| Crystal | Symmetry | Theory | Calculated band gap [eV] |
|---|---|---|---|
| Ba3Sn2TiO9 | P4/mmm | HSE06 hybrid DFT | 3.0 |